Co4HfZrSi4 [Cmmm, #65]; r2SCAN; formation energy: -0.7 eV atom⁻¹
La3SbBiAs [C2/c], at 1.5 GPa; HISS+SOC; calculated E_gap: 0.0 eV
CsZn2GaSe4 [I222, #23]; LDA; formation energy: -0.6 eV atom⁻¹
InBN2 [P-4m2, #115]; optB88-vdW; calculated E_gap: 0.7 eV
Hf2GaAl [Fm-3m, #225]; r2SCAN; mean density of states in a window of roughly ±0.2 eV centred on E_F: 0.963 states/eV per atom; avg. Fermi velocity v_F: 4.673 10⁵ m/s
BaCu2GaS4 [I-42m, #121]; optB86b-vdW (remark: doubtful: it includes the strain energy of another functional's geometry); formation energy: -1.0 eV atom⁻¹
AuAsS [Cm, #8]; optB88-vdW; formation energy: 0.0 eV atom⁻¹
calcium indate (CaIn2O4) [Fd-3m, #227], biaxially strained by -1.2% in the (001) plane; r2SCAN (remark: without LO-TO splitting); maximum zone-center phonon frequency (no LO-TO splitting): 603 cm-1